DFT results

compound & symmetry & system & method & remark & workfunction [eV] \\
\hline
ZnNi$_4$ & - & (110) thin film, around 12 Å thick, {210} surface in the parent cubic setting, substitutional Co on the outermost Ni sites & GGA-PBEsol & - & 4.41 \\
Co$_4$Fe & P$\bar{3}$m1, No. 164 & (0001) surface plane, 20.2 Å thick & r²SCAN & - & 4.95 \\
UCuGe & P-6m2 & (11-20) surface, 8.2 Å film & DFT-LDA & - & 4.14 \\
Sc$_5$GeTe$_4$ & I4/m, No. 87 & (100) surface plane, 9.1 Å thick & r²SCAN+D3(BJ)-ATM+SOC & - & 3.26 \\
Sr$_7$Ba$_2$ & - & (10$\bar{1}$1) thin film, around 10 Å thick, {811} surface in the parent cubic setting, substitutional Eu on the outermost Sr sites & HSE & doubtful: this k-mesh is coarse for a metal & 2.49 \\
Pt$_8$Co & I4/mmm, No. 139 & (100) surface plane, 16.5 Å thick & GGA-PBEsol & - & 5.30 \\
Au5Cu4Ga2 & C2/m & (100) surface, 8.5 Å film & GGA-PBEsol & - & 4.68 \\
Mg5Zn & P4/mmm & (110) surface, 6.7 Å film & rev-vdW-DF2 & - & 3.98 \\
CoSe & - & $\mathrm{S_{Se}}$ in a sheet, on 1 of 18 sublattice sites & HSE & doubtful: the cells may differ in a second way, such as a distortion that only some of them made, so their differences needn't come from the stated change & 4.69 \\
PtSn4-type Sn$_4$Ir & - & (010) surface plane, 11.5 Å thick & r²SCAN & - & 4.47 \\
MnHgSe2 & R-3m & (11-20) surface, 5.0 Å film & GGA-PBEsol & - & 4.98 \\
AlCuBaSi$_2$ & I$\bar{4}$m2, No. 119 & (100) surface plane, 4.3 Å thick & vdW-DF3-opt1 & - & 3.24 \\